{"compound": "Ta2NbRh", "space_group": "P42/mmc", "method": "r²SCAN", "mean atomic volume [Å³ per atom]": 17.0}
{"compound": "Er2Fe3Si5", "space_group": "P4/mnc", "method": "r²SCAN", "mean atomic volume [Å³ per atom]": 14.3}
{"compound": "Sc4SeS3", "space_group": "Pm-3m", "method": "r²SCAN", "mean atomic volume [Å³ per atom]": 18.4}
{"compound": "Al₄C₃OTi₈", "space_group": "P3̄m1, #164", "method": "r²SCAN", "mean atomic volume [Å³ per atom]": 13.6}